Simulation summary

At the r2SCAN+D3(BJ) level, the neutral Ti$_{Pt}$ defect (site 1 of 2) in HfTiPt$_2$Se$_8$ (#5) (36-atom cell, from the pure elements) shows an E$_{form}$ of -2.66 eV. At the r2SCAN meta-GGA level, MgZnCdSe$_2$Te (#36) shows a formation energy from the elements of -0.93 eV per atom. At the r2SCAN+SOC level, the Ge$_{Al}$ defect in Pd$_3$Al (#140) (1 in 8) (remark: doubtful: it includes the strain energy of another functional's geometry) shows a substitution energy E$_{sub}$ of 0.88 eV. According to r2SCAN meta-GGA, a neutral Pd vacancy in MnPd2Ga (I4/mmm) (32-atom cell) has an average outward displacement of the defect's nearest neighbors of -0.038 Å and a largest displacement magnitude among host-lattice atoms of 0.093 Å. According to GLLB-SC, Ga$_2$AlB$_2$As$_5$ (#8) has a calculated minimum vertical band gap of 0.977 eV. According to r2SCAN+D3(BJ)-ATM, the Ti$_{Ga}$ defect in chalcopyrite copper gallium diselenide (#122) (1 in 8) has a substitution energy E$_{sub}$ of -0.69 eV. At the r2SCAN meta-GGA level, the neutral Na$_{Ag}$ defect in Na$_4$Ag$_2$PSb (#38) (32-atom cell, from the pure elements) shows an E$_{form}$ of 0.27 eV. According to BEEF-vdW, a neutral Pd vacancy (14-fold site) in La2Pd5Ge2 (P4/mmm) (36-atom cell) has an average DOS within approximately ±0.4 eV of the Fermi level of 0.509 states/eV per atom. At the r2SCAN meta-GGA level, the Se$_{As}$ defect (site 2 of 6) in In$_4$Ga$_3$As$_6$Sb (#8) (1 in 18) shows a lattice parameter a of 7.367 Å, a b-axis lattice constant of 4.252 Å, a cell length c of 24.42 Å, an avg. dopant–NN distance (4 neighbors) of 2.736 Å and a relative variation of the volume per atom of 0.880 %. At the WC level, a film with its surfaces parallel to the (10$\bar{1}$1) planes of Pt$_2$PdIn$_4$ (about 7 Å thick (on the ordered crystal's own axes), with Ga for the outermost In) shows an average DOS within approximately ±0.2 eV of the Fermi level of 0.372 states/eV per atom. At the HISS+SOC level, the (10-10) facet of rhombohedral RbLi2SbBr6 (R-3, #148) (7.9 Å film) shows a calculated minimum vertical band gap of 2.771 eV. According to HISS, RuPtNi$_2$ (100) (#119) (5.4 Å film) has a calculated band gap E$_g$ of 0.00 eV. According to r2SCAN meta-GGA, the neutral V$_{O}$ defect in strontium copper oxychloride (Sr$_2$CuO$_2$Cl$_2$) (#139) (35-atom cell, from the pure elements) has an E$_{form}$ of 2.99 eV. According to DFT (PBEsol), a film with its surfaces parallel to the (001) planes of ZrAg$_4$ (about 14 Å thick ({110} on the underlying cubic axes), with Au for the outermost Ag) has a workfunction of 4.08 eV. At the HSE06 hybrid DFT level, Ir$_4$Bi$_4$TeS$_3$ (#146) shows a formation energy from the elements of -0.37 eV per atom. According to DFT-LDA, the Sc$_{Ru}$ defect in FeSi-type ruthenium monosilicide (#198) (1 in 16) has a calculated E$_{gap}$ (HOMO-LUMO) of 0.000 eV.